We ran OFR2 on Co3Ga in Pm-3m (-1% biaxial strain in the (001) plane) and found that its mean density of states in a window of roughly ±0.2 eV centred on E_F is 0.959 states/eV per atom, its Fermi-surface average of v_F is 2.165 10⁵ m/s, its spin polarisation near the Fermi level is -80.47 %, its largest on-site spin moment is 1.429 μ_B, its E_strain is 0.925 meV per atom and its mean in-plane normal stress in the tension-positive convention is -1.204 GPa. We ran r2SCAN+SOC on YAg5 in C2/m and found that its mean density of states in a window of roughly ±0.2 eV centred on E_F is 0.430 states/eV per atom.